Calculated properties

DFT-PBEsol predicts that the CoPd2 (001) surface in I4/mmm (22.2 Å film) has a DOS near EF (about ±0.2 eV) of 1.011 states/eV per atom, a spin polarization P close to the Fermi level of -66.65 % and a highest spin magnetic moment among all atomic sites of 2.069 μ_B.
vdW-DF3-opt1 predicts that the PtCuAl (110) surface in F-43m (6.1 Å film) has an electron work function of 4.77 eV.
HISS predicts that the Mg2PdSn2 (001) surface in I41/amd (14.7 Å film) has an electron work function of 4.13 eV.
DFT (r2SCAN) predicts that a Ru substitutional on Rh in ScHfIrRh in F-43m (1 in 8) has a DOS near EF (about ±0.4 eV) of 0.582 states/eV per atom.
hybrid DFT (HSE06) predicts that the (100) surface of YAgSi in Pnma (14.1 Å film) (remark: doubtful: it includes the strain energy of another functional's geometry) has a surface energy per unit area of 1.50 J/m².
hybrid DFT (HSE06) predicts that neutral Nb on the Ru site in Nb2MoRu in P4/mmm (32-atom cell, from the pure elements) (remark: doubtful: it includes the strain energy of another functional's geometry) has a formation energy of 1.00 eV.
PET-OMAD-S (machine-learned potential) predicts that Zn3HgS3Te in Amm2 has a mean atomic volume of 22.7 Å³ per atom.
LAK predicts that Y3Ir2Pd in Cmmm (remark: doubtful: it includes the strain energy of another functional's geometry) has a formation energy of -0.92 eV/atom.